a-C:H with 36 at.% H (modeled as C96H54), reaction C=C + HCl → C(Cl)-CH of one molecule with one C=C bond, 1.36 Å C=C, a typical choice, attacked end bonded to 3 C, other end bonded to 3 C lying at 117° and 117° to the bond; PBE0-D3(BJ) on r2SCAN+rVV10 geometries (remark: the glass is a bond-switching model); theoretical Γ-point band gap of the cell before the molecule is introduced: 3.52 eV; theoretical E_g(Γ) of the product cell: 3.59 eV
non-crystalline In2O3, reaction In-O + HBr → In-Br + H-O of one molecule with one In-O bond, one site picked for a low TS, d(In–O) = 2.24 Å, CN(attacked In) = 5 O, CN(leaving O) = 4 In, ∠In–O–In = 97°, 101°, 135° to the bond; r2SCAN+rVV10 (remark: a learned potential made the glass); theoretical Γ-point band gap of the cell before the molecule is introduced: 1.18 eV
non-crystalline Zr2Al2O7, reaction Zr-O + HCl → Zr-Cl + H-O of one molecule with one Zr-O bond, reaction at one typical 2.17 Å bond, where the attacked Zr has 8 O ligands and the departing O binds 1 Al and 2 Zr at 97° and 112° to that bond; PBE0-D3(BJ) on r2SCAN+rVV10 geometries (remark: a learned potential made the glass; the molecule splits at another bond first; the attacked bond doesn't fully break); theoretical E_g(Γ) of the product cell: 5.87 eV
amorphous As2Se3, reaction As-As + HF → As-F + H-As of one molecule with one As-As bond, at one 2.55 Å bond picked for a low transition state, with the attacked As bonded to 2 Se and 1 As, and the leaving As to 2 Se and 1 As at angles of 101° and 103° to the bond; PBE0-D3(BJ) on r2SCAN+rVV10 geometries (remark: a learned potential made the glass); theoretical Γ-point band gap of the cell before the molecule is introduced: 2.53 eV; theoretical E_g (supercell, Γ, pre-reaction complex): 2.46 eV; theoretical E_g(Γ) of the product cell: 2.43 eV
non-crystalline LaAlO3, reaction Al-O + H2O → Al-OH + H-O of one molecule with one Al-O bond, for cleavage of one typical 1.75 Å bond between the Al under attack (bound to 4 O) and the departing O (bound to 2 Al and 2 La, at 85°, 121° and 126° to that bond); PBE0-D3(BJ) on r2SCAN+rVV10 geometries (remark: a learned potential made the glass); theoretical Γ-point band gap of the cell before the molecule is introduced: 6.00 eV; theoretical E_g (supercell, Γ, pre-reaction complex): 5.99 eV; theoretical transition-state band gap at Γ: 5.97 eV; theoretical E_g(Γ) of the product cell: 6.03 eV
non-crystalline Al3O3N, reaction Al-O + H2 → Al-H + H-O of one molecule with one Al-O bond, at one 1.78 Å bond picked for a low product, with the attacked Al bonded to 4 O and 1 N, and the leaving O to 3 Al at angles of 131° and 134° to the bond; r2SCAN+rVV10 (remark: a learned potential made the glass); theoretical Γ-point band gap of the cell before the molecule is introduced: 3.76 eV; theoretical E_g (supercell, Γ, pre-reaction complex): 3.93 eV
amorphous sp²-BN, reaction B-N + HBr → B-Br + H-N of one molecule with one B-N bond, breaking one 1.48 Å bond picked to give a low-energy product, where the target B has 3 bonds to N and the outgoing N has 3 to B, the breaking one meeting the others at 102° and 143°; PBE0-D3(BJ) on r2SCAN+rVV10 geometries (remark: the glass is a bond-switching model; the molecule splits at another bond first); theoretical E_g(Γ) of the product cell: 4.27 eV
non-crystalline Ta3N5, reaction Ta-N + HBr → Ta-Br + H-N of one molecule with one Ta-N bond, for a single typical 2.04 Å bond, target Ta 5-fold coordinated by N, leaving N 4-fold by Ta at 97°, 98° and 140° to the bond; PBE0-D3(BJ) on r2SCAN+rVV10 geometries (remark: a learned potential made the glass); theoretical Γ-point band gap of the cell before the molecule is introduced: 2.97 eV
amorphous InGaZnO4, reaction In-O + H2S → In-SH + H-O of one molecule with one In-O bond, at one 2.07 Å bond picked for a low transition state and for a low product, with the attacked In bonded to 5 O, and the leaving O to 1 Zn, 2 Ga and 1 In at angles of 93°, 117° and 129° to the bond; PBE0-D3(BJ) on r2SCAN+rVV10 geometries (remark: a learned potential made the glass; the molecule splits at another bond first; the attacked bond doesn't fully break); theoretical E_g(Γ) of the product cell: 3.03 eV
amorphous Al2SiO5, reaction Al-O + HCl → Al-Cl + H-O of one molecule with one Al-O bond, at one 1.81 Å bond picked as typical, with the attacked Al bonded to 4 O, and the leaving O to 1 Si and 2 Al at angles of 112° and 122° to the bond; PBE0-D3(BJ) on r2SCAN+rVV10 geometries (remark: a learned potential made the glass); theoretical Γ-point band gap of the cell before the molecule is introduced: 6.47 eV; theoretical E_g (supercell, Γ, pre-reaction complex): 6.58 eV; theoretical transition-state band gap at Γ: 6.61 eV; theoretical E_g(Γ) of the product cell: 6.53 eV
amorphous SiBCN with 8% H (modelled as Si28B24N54C8H10), reaction Si-N + HBr → Si-Br + H-N of one molecule with one Si-N bond, at one 1.77 Å bond picked for a low transition state and for a low product, with the attacked Si bonded to 3 N and 1 C, and the leaving N to 1 H, 1 B and 1 Si at angles of 108° and 146° to the bond; r2SCAN+rVV10 (remark: the glass is a bond-switching model; this glass's gap and easiest reactions may be those of defects; the molecule splits at another bond first); theoretical E_g(Γ) of the product cell: 2.70 eV
non-crystalline Hf2Si2O5N2, reaction Hf-N + HCl → Hf-Cl + H-N of one molecule with one Hf-N bond, at one 2.06 Å bond picked for a low product, with the attacked Hf bonded to 5 O and 1 N, and the leaving N to 1 Si and 2 Hf at angles of 100° and 120° to the bond; r2SCAN+rVV10 (remark: a learned potential made the glass); theoretical Γ-point band gap of the cell before the molecule is introduced: 3.73 eV